B1WC run on AgBC4N4 (space group P-43m) finished: computed E_gap = 5.9 eV
DFT (r2SCAN) run on orthorhombic Sn2SbSe4 (space group Fdd2, No. 43) finished: computed E_gap = 0.0 eV
r²SCAN+SOC run on (10-10)-oriented hexagonal MoTaSi surface (space group P-62m, No. 189), 11.9 Å slab finished: computed E_gap = 0.0 eV
DFT (r2SCAN) run on tetragonal Al3PtFe2 (space group P4/mmm, No. 123) finished: computed E_gap = 0.0 eV
hybrid DFT (HSE06) run on (100)-oriented tetragonal PdFeYSi2 surface (space group I-4m2, No. 119), 7.9 Å slab finished: computed E_gap = 0.0 eV
DFT-PBEsol run on Sc2Te3 (space group R-3c), (0001) surface, 6.6 Å film finished: computed E_gap = 0.3 eV
DFT (r2SCAN) run on (010)-oriented alpha-Nb2C surface (space group Pnma, No. 62), 7.7 Å slab finished: computed E_gap = 0.0 eV [measured: bulk NbC0.5 (alloy, orthorhombic): band gap = 0 eV (a metal, no gap)]
DFT-PBEsol run on (110)-oriented tetragonal TlCs4Cl5 surface (space group I4, No. 79), 15.1 Å slab finished: computed E_gap = 4.1 eV